Calculated properties

crystal & space group & case & theory & remark & result \\
\hline
amorphous InGaZnO4 of low density (4.75 g/cm³) & - & O atom (bonded to 3 In and 1 Zn at 1.96 to 2.27 Å), defect-free, quenched sample 8 & r2SCAN with semicore states & such values missed their lab check; a learned potential made the glass & ¹⁷O quadrupole coupling C_Q (eQV_zz/h) 2.53 MHz \\
free-standing defect-free h-BN monolayer with one Co adatom, at 4% biaxial tensile strain & - & - & r2SCAN+rVV10 & this method missed its lab check & binding energy at the global-minimum site with respect to the free atom, positive if bound 0.91 eV; energy at the penetration transition state, referenced to the free atom 2.91 eV; most favourable site energy per Co atom relative to bulk Co 3.98 eV; saddle-point energy for Co permeation through the sheet, relative to bulk Co 7.81 eV \\
hydroxylated (-111) face of monoclinic-phase HfO2 bearing 2.3 terminal and 2.3 bridging OH groups per square nanometer & - & C atom (in C12H15HfO; bonded to 3 H and C; one of 2 alike) of the adsorbed product of the step O-Hf(MeCp)2(OMe)* + H2O → O-Hf(MeCp)2(OH)* + MeOH (earlier: Hf(MeCp)2Me(OMe) binds at O-H and loses Me as CH4), coverage 0.76 × 10¹⁴ cm⁻² & r2SCAN on r2SCAN+rVV10 geometries & the product may have lower forms & Bader effective charge of carbon in the ground state 0.02 e; Bader atomic charge q(C) in the core-hole final state, hole charge counted -1.10 e; change in adsorbate Bader electron population from the ground state to the core-hole state (overestimates electron transfer) 0.12; max–min spread in initial-state C 1s chemical shifts among like atoms 0.23 eV \\
platinum & Fm-3m & Cr_Pt at the ISF on the (111) plane & PBEsol on r2SCAN geometries & not checked against measurements & E_seg at the site nearest the fault plane, negative for binding 0.046 eV; ΔE_seg (most favorable site near the fault, negative = segregation favored) -0.022 eV \\
amorphous phase of In-Ga-Zn-O with 3:1:1 cation stoichiometry & - & O vacancy (charge +1; the missing O was bonded to 4 In; nearest metals In at 1.9 Å, In at 2.1 Å, In at 2.3 Å, In at 2.8 Å and Zn at 3.8 Å) & DFT-HSE06 & not checked against measurements; a learned potential made the glass; the structure isn't a minimum in HSE06 & energy of charge state q minus the mean energy of states q−1 and q+1 (q is never stable when positive) 0.86 eV \\
pseudomorphic Al on Mo(110) & - & - & rev-vdW-DF2 & the same calculation in r2SCAN+rVV10 missed its lab check on wetting & energy cost per film atom of growing monolayer 1 from strain-free bulk metal (negative when wetting is favoured) -0.82 eV; layer-resolved formation energy per atom, ML 2, relative to unstrained bulk metal -0.16 eV; energy per unit area to cover the bare substrate with one monolayer taken from the bulk metal -1.88 J m⁻²; average energy per atom to desorb the whole first monolayer as free atoms 4.17 eV; ΔE_bury per atom (first ML beneath one substrate layer) 0.80 eV \\
Al_Hf–V_O complex at the 180° (110) domain wall in orthorhombic Pca2_1 Hf0.5Zr0.5O2 & - & with the tetragonal pattern reversed and the polar layers in register, cations ordered in planes that alternate along c, charge +1, defect at (0, 0, 0) and (0.25, -0.25, 0.25) of the non-polar parent's cell, 3-fold O site, one defect per 74 Å² of wall, wall moving with oxygen crossing the cation plane & HSE06 on r2SCAN+rVV10 geometries & not checked against measurements; depends on the cell's width & DW migration barrier, defect-free, same wall area 0.283 eV \\
vitreous LaAlO3 & - & reaction La-O + H2O → La-OH + H-O of one molecule with one La-O bond, attack on the La of one LaO6 unit, at a 2.22 Å bond selected for a low-lying TS and product, leaving O shared by 3 La at 118° and 127° to that bond & r2SCAN on r2SCAN+rVV10 geometries & the same calculation in r2SCAN+rVV10 missed its lab check on reaction energies; a learned potential made the glass; other bonds change too; the search is unsure in glasses with a metal; the molecule falls apart with no barrier; the attacked bond doesn't fully break & reaction energy relative to the gas-phase molecule and the pristine glass (negative = exothermic) -1.56 eV \\
rhodium metal & - & diffusion of Rh-site Au via Rh vacancies, path: the lowest for long-range travel & RPBE & the same calculation in PBEsol missed its lab check & migration volume (positive if pressure raises the barrier) 3.1 Å3; strain derivative of the migration barrier for biaxial strain in the (111) plane (tensile positive), minimum over orientations -86 meV/%; biaxial strain sensitivity of the activation energy for migration, (111) plane, tension positive, signed maximum over orientations -53 meV/%; lowest (signed) strain coefficient of the migration energy among orientations, under uniaxial tension along [100] -122 meV/%; upper limit over orientations of the slope of hopping barrier versus tensile strain, uniaxial loading along [100] 39 meV/% \\
wurtzite GaN co-doped with Sr (12.5% of cation sites) and Ti (12.5% of cation sites) & - & zero external stress, single Ga36Sr6Ti6N48 SQS cell, lowest-lying free (unconstrained) switching path found, 48-f.u. cell & r2SCAN+rVV10 & - & transition-state volume per cation 25.06 Å3; transition-state c/a ratio 1.590; calculated band gap Eg (at the transition state) 1.44 eV \\
wurtzite-type GaN & - & (0001) film, -3% biaxial strain, homogeneous polarization switching via the h-BN-like structure & r2SCAN+rVV10 & - & transition-state volume per cation 24.13 Å3; transition-state c/a ratio 1.904; calculated band gap Eg (at the transition state) 2.01 eV \\
silicon carbide & P63mc & polytype 4H, laterally constrained uniaxial deformation normal to (0001) & DFT-r2SCAN & - & min. phonon freq. (12% tensile strain, small-supercell q-points, excl. Γ acoustic modes, imaginary if < 0) 5.57 THz \\